[r2SCAN+rVV10] tetragonal VTaAg6Se8 [P-4m2]: K_0 = 24 GPa
[r2SCAN with spin–orbit coupling] monoclinic Cd2Ba5As4O2 [C2/m]: magnitude of the valence-band spin splitting = 0.00 meV, spin-splitting parameter α of the valence band = 0.00 eV Å, SOC-induced conduction-band spin splitting = 0.00 meV, spin-splitting strength α in the conduction band = 0.00 eV Å
[r2SCAN] EuMo6S8 [P-1]: enthalpy of formation = -1.06 eV atom⁻¹
[r2SCAN] CaLaPd8B2 [P6/mmm]: imaginary part of the interband dielectric function at 3 eV = 13, imaginary part of the interband dielectric function at 5 eV = 6.1
[r2SCAN] tetragonal Os2CeSi2 [I4/mmm]: modulus of the Ce atomic spin moment with SO coupling = 0.75 μB, total spin moment M_spin with spin–orbit coupling (SOC) = 0.92 μB per formula unit
[HSE06] monoclinic ScTm2Li3Se6 [C2/m] (remark: 4f levels left out): computed band gap = 2.33 eV
[r2SCAN] Ca5MgZn4 [P4/mmm]: mean Ca Bader volume = 16.0 Å^3, mean Mg Bader volume = 39.8 Å^3, mean Zn Bader volume = 34.3 Å^3
[r2SCAN] orthorhombic Sn2AgSr [Cmcm]: Drude plasma energy ħΩ_p = 4.08 eV, rms Fermi velocity ⟨v_F²⟩^(1/2) = 6.62 ×10⁵ m/s, interconnect figure of merit ρλ = 21.1 ×10⁻¹⁶ Ω m², lowest Drude plasma frequency = 3.38 eV, largest principal value of ω_p = 4.53 eV, resistivity–mean free path product along the best axis = 17.0 ×10⁻¹⁶ Ω m²
[r2SCAN] monoclinic Au2Ag7Pt2 [C2/m]: average interband ε₂ between 800 and 2500 nm = 39
[r2SCAN] trigonal Ga2InPd2Sr [P-3m1]: imaginary part of the interband dielectric function at 0.5 eV = 68, imaginary part of the interband dielectric function at 0.75 eV = 38, imaginary part of the interband dielectric function at 1 eV = 17, imaginary part of the interband dielectric function at 1.25 eV = 13, imaginary part of the interband dielectric function at 1.5 eV = 11, imaginary part of the interband dielectric function at 2 eV = 11
[r2SCAN] rhombohedral Ni7Sr2 [R-3m]: enthalpy of formation = 0.04 eV atom⁻¹
[r2SCAN+rVV10] monoclinic PdK2Br4Cl2 [C2/m]: occupation n_3p per Cl atom = 5.5, barycentre of the filled part of the Cl 3p band referenced to the valence band edge E_v = -2.03 eV
[r2SCAN] CsAcTiO4 [P21/m]: electron effective mass m* along a direction tilted 2° from the reciprocal axis a* = 0.52 mₑ, m_e*[010] = 0.53 mₑ, electron effective mass at 2° from the c axis = 0.80 mₑ
[r2SCAN+rVV10] KLiPbSe2 [C2/m]: average net Bader charge per K atom = 0.80 e, average net Bader charge per Li atom = 0.87 e, average net Bader charge per Pb atom = 0.81 e, average net Bader charge per Se atom = -1.24 e
[r2SCAN] monoclinic Al4Ga5Zn [C2/m]: N_3d(E_F) of Zn in states/(eV·Zn atom) = 0.013, N_4s(E_F) of Ga in states/(eV·Ga atom) = 0.096, N_4p(E_F) of Ga in states/(eV·Ga atom) = 0.31, N_3p(E_F) of Al in states/(eV·Al atom) = 0.22
[r2SCAN+rVV10] triclinic (NH4)2Zn(H2P2O7)2·2H2O [P-1]: Pugh's ratio B/G = 1.64, longitudinal sound velocity = 4.48 km s⁻¹, transverse speed of sound = 2.59 km s⁻¹, mean sound velocity v_m = 2.88 km s⁻¹, Debye temperature T_D = 411 K, minimum phonon thermal conductivity = 1.2 W/m-K
[r2SCAN] monoclinic EuY3P4O16 [Cm], 151Eu Mössbauer effect: δ(Eu) relative to EuF3 = 2.0 mm/s
[r2SCAN+rVV10] tetragonal GaCuI4 [I-4]: m_e* (∥ ab) = 0.78 mₑ, effective electron mass in the c direction = 1.2 mₑ
[r2SCAN] tetragonal Ga2CuNb [P4/mmm]: mean Nb Bader volume = 14.9 Å^3, mean Cu Bader volume = 13.7 Å^3, mean Ga Bader volume = 15.0 Å^3
[r2SCAN+rVV10 shifted to the HSE06 gap] CrPSe3 [P21/m]: computed optical absorption onset relative to E_g = 0.15 eV, direct absorption onset at α = 10 μm⁻¹ = 1.53 eV, linear absorption coefficient (direct transitions, 589 nm) = 29 per μm, limiting efficiency of a 0.5-micrometre-thick solar cell based on the direct absorption spectrum = 25.9 %
[r2SCAN+rVV10] rhombohedral Ag4GeSb3Te8 [R-3m]: CIE 1976 lightness = 87, color coordinate a* = -3, yellowness (b*) = -4, C*_ab = 5
[r2SCAN+rVV10] C18H18Cl2F4N2Pd [P-1]: elastic modulus c24 = -0.3 GPa, elastic modulus c25 = -1.3 GPa, elastic modulus c26 = -1.2 GPa, elastic modulus c34 = 6.6 GPa, elastic modulus c35 = -6.3 GPa, elastic modulus c36 = 0.4 GPa
[r2SCAN+rVV10] CdIn2SiAs4 [I-42m]: VB1–VB2 splitting = 0.02 eV
[GW (G₀W₀@HSE06)] Cd4TeS3 [R3m]: computed direct band gap = 1.17 eV, quasiparticle weight at the valence band maximum = 0.78, quasi-particle pole strength at the conduction band bottom = 0.80